DFT results

Mg3Pt7 (C2/m), (100) surface, 6.9 Å film / r2SCAN / mean distance to the closest neighbouring atom: 2.661 angstrom / separation of the film's two opposite outermost atomic planes: 5.465 angstrom / shortest interatomic distance: 2.590 angstrom
La6AgIn5, (010) film, t_film ≈ 8 Å, surface ∥ parent {110}_cubic, outermost In → Ga / PBEsol / mean distance to the closest neighbouring atom: 3.233 angstrom / thickness d from the bottommost to the topmost atom: 5.255 angstrom / shortest interatomic distance between a substituted site and the remainder of the film: 3.192 angstrom